With r2SCAN with HSE06's shift, we obtain for amorphous La62Zr26Hf12 oxide (remark: a learned potential made the glass) a calculated Tauc bandgap Eg of 5.16 eV and a n at 633 nm of 2.107.
Calculations on amorphous Ge15Se38Te37S10 with r2SCAN with HSE06's shift (remark: a learned potential made the glass; this method failed a lab check: Tauc gap, between like materials) yield a calculated Tauc bandgap Eg of 1.03 eV.
Calculations on amorphous 66SnO₂-20SiO₂-14MgO (mol%) with r2SCAN with HSE06's shift (remark: a learned potential made the glass) yield a calculated Tauc bandgap Eg of 2.96 eV and a n at 633 nm of 1.896.
With r2SCAN with HSE06's shift, we obtain for Zr₁₆.₃Si₁₁.₇Hf₅.₃O₆₆.₇ glass (remark: a learned potential made the glass) a calculated Tauc bandgap Eg of 5.42 eV and a n at 633 nm of 1.935.
Calculations on Ta₂₂.₃Ba₁₁O₆₆.₇ glass with r2SCAN with HSE06's shift (remark: a learned potential made the glass) yield a calculated Tauc bandgap Eg of 4.98 eV and a n at 633 nm of 1.939.
With r2SCAN with HSE06's shift, we obtain for amorphous Al57Ti37W6 oxide (remark: a learned potential made the glass) a calculated Tauc bandgap Eg of 4.16 eV and a n at 633 nm of 1.994.
Calculations on Hf₂₁.₄Ta₅.₅Zr₅.₅O₆₇.₆ glass with r2SCAN with HSE06's shift (remark: a learned potential made the glass) yield a calculated Tauc bandgap Eg of 5.09 eV and a n at 633 nm of 2.117.
Calculations on amorphous Al34Hf33Ti33 oxide with r2SCAN with HSE06's shift (remark: a learned potential made the glass) yield a calculated Tauc bandgap Eg of 4.22 eV and a n at 633 nm of 2.076.